Simulation summary

wz-AlN:Ca,Si with 16.7% Ca and 16.7% Si as percentages of all cation sites (film orientation (0001), +1% biaxial strain, Al32Ca8Si8N48 simulation cell, one quasi-random structure) was studied in r²SCAN+rVV10, where its density equals 3.195 g/cm3, its effective polar phonon frequency normal to the c axis equals 575 cm⁻¹ and its c-axis effective polar phonon wavenumber equals 527 cm⁻¹.